{"formula": "cubic Au (gold)", "sg": "Fm-3m, cubic", "case": "Zn_Au", "xc": "LAK + defect scattering theory", "remark": "spin-orbit coupling would change it", "Δρ0/c in the dilute limit [μΩ cm per at.%]": 0.688}
{"formula": "the reaction SiCl3N(CH3)2* → SiCl2N(CH3)2* + Cl* on Si-terminated Mo3Si(110)", "xc": "optB88-vdW//rev-vdW-DF2", "remark": "the same calculation in rev-vdW-DF2 missed its lab check", "apparent activation energy relative to the gas-phase reactant [eV]": -0.44}